DFT results

The (001) surface of WMo2Si6 (C222) (19.9 Å film) was studied in PBE, where its work function φ equals 4.2 eV. the (001) rock salt scandium monophosphide surface (Fm-3m) (10.6 Å film) was studied in r2SCAN, where its work function φ equals 4.4 eV. the (001) Ta3Ge4Si2 surface (C2) (20.0 Å film) was studied in PBEsol, where its work function φ equals 4.4 eV. Within r2SCAN, the (11-20) Hf2Zr2N3 surface (R3m) (8.1 Å film) is found to have a work function φ of 3.4 eV. the (010) ordered W0.5Mo0.5 surface (Pmm2) (6.7 Å film) was studied in PBEsol, where its work function φ equals 4.9 eV. the (100) CoNiGeSi surface (P2_1) (13.7 Å film) was studied in PBE, where its work function φ equals 4.7 eV. Within PBE, the (010) RhWO2S2 surface (Cmmm) (8.0 Å film) is found to have a work function φ of 5.4 eV. the (001) PdNiGeSi surface (P2_1) (11.1 Å film) was studied in r2SCAN, where its work function φ equals 4.6 eV. Within PBEsol, the (100) In2AlSb3 surface (I-4m2) (6.8 Å film) (remark: doubtful) is found to have a work function φ of 4.7 eV. Within PBE+D3(BJ), a nanosheet of TaAsBr (R3m) (2 layers) (remark: doubtful) is found to have a work function φ of 3.9 eV. The (001) surface of Ni2AuSn (Cmcm) (8.6 Å film) was studied in PBEsol, where its work function φ equals 4.8 eV. Within r2SCAN+rVV10, the (010) ordered Mo0.75W0.25Si2 surface (Immm) (7.8 Å film) is found to have a work function φ of 4.6 eV.